First-principles data

## ferroelectric orthorhombic HfO2(100) slab, 5.3 Å thick film
r²SCAN results
E_vac − E_CBM: 3.03 eV
measured: HfO2 (phase not stated): electron affinity 2.5 eV

## InAs, (110) slab, thickness ≈ 11 Å
PBE results
E_vac − E_CBM: 4.16 eV

## GaIn5Se6 [Cm], ultrathin sheet, 2L
PBE+D3(BJ) results
remark: doubtful
E_vac − E_CBM: 4.63 eV

## stishovite (SiO2) [P42/mnm], (100) face, 12.7 Å thick film
LDA results
E_vac − E_CBM: 4.17 eV
measured: SiO2 (amorphous): electron affinity 0.9 eV (298 K)